[DFT (r2SCAN)] TcSr2NaH6 in Fm-3m: energy to give off H2 = 1.36 eV per molecule, mass that the first step gives off as H2 = 0.67 %